Calculated properties

crystal & case & functional & remark & island binding energy per atom with respect to well-separated adatoms (> 0 if bound) [eV] & single-atom removal energy, referenced to an isolated adatom on the surface [eV] & formation energy per atom relative to the bulk metal [eV] & E$_{b}$/n relative to isolated gas-phase atoms (positive = bound) [eV] & E$_{frag}$ (2 + 2 atoms, fragments adsorbed) [eV] \\
\hline
a 4-atom Mg cluster on bare RuO2(110) & lowest form found, unreacted with the surface & r2SCAN+rVV10 & this method missed its lab check; rests on an intact structure that is metastable against reacting with the surface; the slab's magnetism may be an artefact & -0.08 & 0.00 & -1.63 & 3.45 & -0.22 \\